Simulation summary

r²SCAN+rVV10 predicts that the reaction C2H2(g) → C2H2* (addition to dangling bonds; one C atom bonds to each site) at neighbouring atoms of two dimers in one row (bare Si and bare Si) on 2×1-reconstructed clean Si(001) (cell cross-section 2.36 nm² parallel to the surface) (remark: other bonds change too; the saddle may be that of another motion) has a ZPE correction to the activation barrier, measured from the start of the path of -0.10 eV and a ZPE correction to the transition state energy, referenced to the separated reactants of 0.01 eV.
r²SCAN+rVV10 predicts that the etch step (*O)SiF3 + HF(g) + HF(g) → *OH + HF(g) + SiF4(g) (HF breaking the last Si-O back bond, with a second HF as the proton's relay; once the site has reacted with 1 HF) on OH-covered amorphous SiO2 (4.1 nm⁻²) (initial bond lengths at one Si site: Si–F 1.56, 1.57, 1.57 Å, Si–O 1.59 Å, cell area 1.45 nm²) (remark: one patch of a glass that a learned potential made; one site of one small amorphous model; the surface is metastable, as it has a lower form) has a change in zero-point energy from the adsorbed state to the transition state of -0.09 eV, a ZPE correction to the transition-state energy (vs. separated reactants) of 0.06 eV, a zero-point-energy correction to the reactant co-adsorption energy before reaction of 0.16 eV and a change in zero-point energy from the separated reactants to the separated products of 0.07 eV.